Simulation summary

crystal; system; functional; remark; result
Ru(0001), with a quarter layer of O in hcp hollows (2×2); "band of the antisymmetric deformation of CH3 bonded to Ru (mixed with the antisymmetric deformation of CH3 bonded to In; 2 modes per cell) at the reacting site after the step InMe3 → InMe2* + Me*, 1.0 nm² cell"; rev-vdW-DF2; "not checked against measurements; the product may have lower forms"; IR intensity per cell with the field normal to the surface 0.0 km/mol
α-cristobalite SiO₂(101) slab bearing 4.9 single silanols (≡Si-OH) per square nanometer of surface; band of the symmetric W-F stretch of F bonded to W (one mode per cell) at the reacting site after the step O-SiMe3* + WF6 → O-WF5* + SiMe3F (earlier: SiMe3(NMe2) binds at O-H and loses NMe2 as HNMe2), cell area 1.6 nm²; rev-vdW-DF2; "not checked against measurements; the product may have lower forms; less sure, as it couples to atoms that were held"; IR intensity per cell with the field normal to the surface 68 km/mol
Si(100)-(2×1):H with one H bonded to each Si of every dimer; "band of the symmetric N-C stretch of CH2 bonded to C and N (mixed with the antisymmetric Hf-N stretch of N bonded to two C and Hf; skeletal bend at N bonded to two C and Hf; the lower in wavenumber of 2 such; one mode per cell) at the reacting site after the step Si-H* + Hf(NEt2)4 → Si-Hf(NEt2)3* + HNEt2, cell area 1.2 nm²"; PBEsol; "not checked against measurements; the product may have lower forms"; IR intensity per cell with the field normal to the surface 1.3 km/mol
(0001) surface of β-Si₃N₄ bearing 6.0 NH₂ and 6.0 NH per square nanometer; band of the antisymmetric Si-N stretch of NH bonded to two Si (one mode per cell) at the reacting site after the step N-H* + Si(nPr)(OMe)3 → N-Si(nPr)(OMe)2* + MeOH, cell area 1.5 nm²; PBEsol; "not checked against measurements; the product may have lower forms; rough, from few k-points"; IIR per cell (in-plane, x + y) 39 km/mol
amorphous InGaZnO₄ surface with 6.9 OH groups per nm²; "band of the bend of OH bonded to Ga (mixed with the bend of OH bonded to two Zn; one mode per cell) at the reacting site before the step O-H* + O-SiH3* → (O)2SiH2* + H2 (earlier: SiH3(NiPr2) binds at O-H and loses NiPr2 as HNiPr2), cell area 1.2 nm²"; rev-vdW-DF2; "not checked against measurements; one small patch, and a learned potential made the glass"; IR intensity per cell with the field normal to the surface 6.0 km/mol
amorphous HfO₂ surface with 6.7 OH groups per nm²; band of the symmetric Si-C stretch of CH3 bonded to Si (one mode per cell) at the reacting site after the step O-H* + SiMe3(NMe2) → O-SiMe3* + HNMe2, cell area 1.2 nm²; rev-vdW-DF2; "not checked against measurements; one small patch, and a learned potential made the glass; the product may have lower forms"; IR intensity per cell with the field normal to the surface 0.5 km/mol
bare MgO(100) surface; band of the umbrella of CH3 bonded to Mg and Si (one mode per cell) at the reacting site after the step SiMe3(NMe2) → SiMe3* + NMe2*, cell area 1.4 nm²; HSE06-D3(BJ); "not checked against measurements; the product may have lower forms"; IR intensity per cell with the field normal to the surface 3.1 km/mol
fluorinated monoclinic ZrO2(-111), with 18.0 F per nm²; "band of the Zr-F stretch of F bonded to two Zr (mixed with the antisymmetric Zr-F stretch of F bonded to three Zr; the lower in wavenumber of 2 such; 3 modes per cell), 1.3 nm² cell"; PBEsol; "not checked against measurements; less sure, as it couples to atoms that were held"; IR intensity per cell with the field normal to the surface 5.4 km/mol